{"formula": "Ca2MnO7V", "sg": "Cm", "xc": "r2SCAN+U", "C11 [GPa]": 131, "C12 [GPa]": 56.1, "C13 [GPa]": 67.3, "C22 [GPa]": 103, "C23 [GPa]": 68.4, "C33 [GPa]": 113}
{"formula": "FeSe3U", "sg": "Cmcm", "xc": "r²SCAN", "C44 [GPa]": 34.5, "C55 [GPa]": 45.3, "C66 [GPa]": 42.6}
{"formula": "NbO24P6Ti3V2", "sg": "R3", "xc": "r2SCAN+U", "C11 [GPa]": 232, "C12 [GPa]": 113, "C13 [GPa]": 93.3, "C33 [GPa]": 175, "C44 [GPa]": 59.7, "C14 [GPa]": -1.3}
{"formula": "Mg5Ir6Sn", "sg": "Cmmm", "xc": "r²SCAN", "C11 [GPa]": 310, "C12 [GPa]": 80.7, "C13 [GPa]": 121, "C22 [GPa]": 305, "C23 [GPa]": 124, "C33 [GPa]": 268}
{"formula": "Al4Au2Zr3", "sg": "C2/m", "xc": "r²SCAN", "C46 [GPa]": 2.2}
{"formula": "CrNbSe4", "sg": "P2/m", "xc": "r2SCAN+rVV10", "C46 [GPa]": -0.1}
{"formula": "Na2Re3S6", "sg": "C2/c", "xc": "r²SCAN", "C44 [GPa]": 37.4, "C55 [GPa]": 15.3, "C66 [GPa]": 21.9, "C15 [GPa]": -2.8, "C25 [GPa]": 0.1, "C35 [GPa]": -0.9}
{"formula": "C28H34CuN4O6", "sg": "P-1", "xc": "r2SCAN+rVV10", "C11 [GPa]": 16.7, "C12 [GPa]": 12.2, "C13 [GPa]": 9.3, "C22 [GPa]": 19.0, "C23 [GPa]": 16.3, "C33 [GPa]": 49.6}
{"formula": "Al5CaMg7", "sg": "Imm2", "xc": "r²SCAN", "C11 [GPa]": 95.2, "C12 [GPa]": 35.0, "C13 [GPa]": 28.8, "C22 [GPa]": 97.6, "C23 [GPa]": 22.5, "C33 [GPa]": 98.2}
{"formula": "Ba2BiSn3Zn4", "sg": "P-4m2", "xc": "r²SCAN", "C11 [GPa]": 73.6, "C12 [GPa]": 39.6, "C13 [GPa]": 33.5, "C33 [GPa]": 81.7, "C44 [GPa]": 33.9, "C66 [GPa]": 27.5}
{"formula": "Er4Ge6Os7", "sg": "Im-3m", "xc": "r²SCAN", "C11 [GPa]": 319, "C12 [GPa]": 123, "C44 [GPa]": 95.5}
{"formula": "B2CoFe", "sg": "Amm2", "xc": "r²SCAN", "C11 [GPa]": 485, "C12 [GPa]": 215, "C13 [GPa]": 211, "C22 [GPa]": 401, "C23 [GPa]": 169, "C33 [GPa]": 519}